compound & symmetry & case & method & remark & result \\
\hline
intermetallic MnReRh4Al6 & I4/mmm, #139 & - & HSE & - & calculated VBM–CBM gap 0.00 eV \\
wurtzite GaP & P6_3mc, #186 & - & GGA-PBEsol & - & maximum zone-centre phonon frequency ω_max of the modelled cell 379.5 cm-1 \\
Cd4PbS3Se2 & Imm2 & - & DFT-LDA & - & volume per atom 27.4 Å³ per atom \\
zirconium tungsten cobalt silicide ZrWCoSi2 & I-4m2, #119 & - & r²SCAN & - & volume per atom 15.2 Å³ per atom \\
VCr3Se5S & P1, #1 & - & HISS & - & effective mass of electrons 0.35 mₑ \\
SnPbC3Si3 & Pm, #6 & - & HSE12s & - & volume per atom 15.8 Å³ per atom \\
intermetallic IrAg2Cu3 & P2/m, #10 & - & r²SCAN & - & volume per atom 13.8 Å³ per atom \\
intermetallic ScHfZnSn & P4mm, #99 & - & DFT-LDA & - & average DOS within approximately ±0.2 eV of the Fermi level 1.030 states/eV per atom; Fermi-surface average of vF 2.512 10⁵ m/s \\
B3 BeTe & - & - & GFN1-xTB (tight binding) & - & volume per atom 21.4 Å³ per atom \\
scandium gallium oxide ScGaO3 & Pcca, #54 & - & r²SCAN & - & reciprocal of the direction-averaged inverse hole effective mass 0.875 mₑ \\
intermetallic Ru2Al3 & I4/mmm, #139 & - & r²SCAN & - & unit-cell edge length a 3.075 angstrom; lattice parameter c 14.30 angstrom; mass density 6.954 g/cc; ⟨dNN⟩ 2.541 angstrom \\
intermetallic BaMgAl2Ga & F222, #22 & - & r²SCAN & - & unit-cell edge length a 6.526 angstrom; cell parameter along the b axis 6.525 angstrom; lattice parameter c 11.64 angstrom; mass density 3.824 g/cc; ⟨dNN⟩ 2.895 angstrom; mean Ga–neighbor distance (4 nearest neighbors) 2.790 angstrom \\
intermetallic RhCuAl6 & Fm-3m, #225 & - & SCAN & doubtful & average DOS within approximately ±0.2 eV of the Fermi level 0.369 states/eV per atom \\
Sr2SiO4 & I4/mmm & - & MACE-MPA-0 (machine-learned potential) & without LO-TO splitting & highest Γ-point phonon frequency 579 cm-1 \\
ordered In0.25Al0.75As0.5Sb0.5 & R3m, #160 & - & GGA-PBEsol & - & K0 58 GPa \\
Sr2BiSbO6 & R-3, #148 & - & GGA-PBEsol & - & ε(0) 29.9 \\
niobium cobalt boride NbCo2B2 & Fmmm, #69 & - & DFT-LDA & - & volume per atom 9.3 Å³ per atom \\
CaPtSiGe2 & I4mm & -1.2% biaxial strain in the (110) plane & HSE & without LO-TO splitting & highest Γ-point phonon frequency 380 cm-1 \\
LiSiNO & R3m, #160 & - & SCAN+rVV10 & - & calculated minimum direct band gap 5.249 eV \\
lutetium gallium aluminum nitride Lu3GaAlN5 & I4mm, #107 & - & DD-r2SCANH & - & calculated minimum direct band gap 1.058 eV \\
copper magnesium aluminum sulfide CuMg2AlS4 & I-4, #82 & - & TASK & - & calculated VBM–CBM gap 3.43 eV \\
ordered Sn1.5Si1.5Pb & P3m1, #156 & - & r²SCAN & - & ΔHf 0.27 eV atom⁻¹ \\
intermetallic TiAgCuSn & F-43m, #216 & - & PET-OMat-S (machine-learned potential) & - & minimum optical phonon frequency ω_min at the Γ point (imaginary modes negative) 108.1 cm-1 \\
Zr2PdIrCu2In2 & P-4m2, #115 & - & r²SCAN & - & mass density 10.21 g/cc; ⟨dNN⟩ 2.782 angstrom; unit-cell edge length a 4.578 angstrom; lattice parameter c 6.505 angstrom; Ir-site bond length averaged over the 8 nearest neighbours 2.801 angstrom \\